First-principles data

- Mg6RhPt5 (Cmmm, #65): r2SCAN+rVV10 (remark: doubtful: it includes the strain energy of another functional's geometry) formation energy -0.85 eV per atom
- τ-MnAl (P4/mmm): PBEsol formation energy -0.23 eV per atom; vs experimental value: MnAl (phase not stated): formation enthalpy = -43.4 kJ/mol
- HfTi3S8 (R-3m): rev-vdW-DF2 formation energy -1.51 eV per atom
- Ba6NiZn (P-31c, #163): BEEF-vdW formation energy -0.06 eV per atom